Calculations on BaH(OH) [#62] (temperature: 300, grain: 20) with Boltzmann equation in r²SCAN yield an average phonon linewidth-to-frequency ratio at 300 K from the Boltzmann transport equation with r2SCAN of 24.36 %.
Calculations on the (100) surface of chalcopyrite ZnSiP2 [I-42d] with r²SCAN+rVV10 yield a γ<sub>surf</sub> of 1.3 J m⁻².